Simulation summary

I-Cu2WSe4 by DFT (r2SCAN) -> volume 24.8 Å³ per atom
PN2H [P1] by DFT (r2SCAN) -> electronic permittivity 2.60, lowest optical vibration at Γ 116 cm⁻¹, highest vibration at Γ, with the longitudinal shift 3531 cm⁻¹
RbBiFe2O5 [P2/c, no. 13] by r²SCAN+U -> calculated least direct gap 3.01 eV
Li2PdTl [F-43m, no. 216] by DFT-PBE -> calculated band gap 0.00 eV
Hg7O6F2 [C2, no. 5] by r²SCAN+rVV10 -> lattice energy 626.3 kJ/mol, lattice energy without the dispersion term 423.7 kJ/mol
RbNaFe2O4 [Pc] by DFT-PBE -> formation energy -1.48 eV per atom
Cu2B2O5 [P-1, no. 2] by DFT (r2SCAN) -> density 4.14 g/cm³, energy above competing phases 93 meV/atom, cohesive energy 5.52 eV/atom
Fe3Ti5O12 [P1, no. 1] by r²SCAN+U -> volume 10.7 Å³ per atom
NaAuSe [Cmcm, no. 63] by r²SCAN+rVV10 -> density 6.92 g/cm³, energy above competing phases 27 meV/atom, cohesive energy 3.22 eV/atom
FePd3 [P63/mmc, no. 194] by DFT (r2SCAN) -> magnetic moment 1.07 μB per atom; vs lab value: FePd3 (Cu3Au type, Pm-3m): saturation moment per atom 1.1 μB (polycrystal, atomically ordered, extrapolated to 0 K, magnetisation)
WOCl4 [I4, no. 79] by hybrid DFT (HSE06) -> calculated band gap 2.90 eV
calcite-type FeBO3 [R-3c] by DFT (r2SCAN) -> formation energy -2.12 eV per atom
ReRhSi [Pnma, no. 62] by DFT (r2SCAN) -> volume 13.4 Å³ per atom
CsP2 [R-3m, no. 166], spin polarisation off by DFT (r2SCAN) -> formation energy -0.49 eV per atom
YMo3O6 [R3], element: Mo by PBEsol+U+V (U and V by linear response) -> band gap by PBEsol+U+V 3.29 eV
KNi5Ge3 [Cmcm, no. 63] by DFT (r2SCAN) -> magnetic moment 0.00 μB per atom
Ca2NiRhO6 [P21/c, no. 14] by DFT (r2SCAN) -> volume 10.7 Å³ per atom
beta-Li3VO4 by DFT (r2SCAN) -> formation energy -2.55 eV per atom
SrHf2O4F2 [C2/c, no. 15] by DFT (r2SCAN) -> density 7.95 g/cm³, energy above competing phases 84 meV/atom, cohesive energy 6.93 eV/atom
Th3GaN [Pm-3m, no. 221] by DFT (r2SCAN) -> formation energy -0.79 eV per atom
AlB2-type MoB2 by DFT-PBE -> magnetic moment 0.00 μB per atom
RbAgPd2O4 [I4/mmm, no. 139] by hybrid DFT (HSE06) -> calculated band gap 0.37 eV
Ca9Ag [Cmcm, no. 63] by DFT-PBE -> formation energy -0.06 eV per atom
MgTa2O6 [Cmmm, no. 65] by DFT (r2SCAN) -> density 7.76 g/cm³, cohesive energy 6.93 eV/atom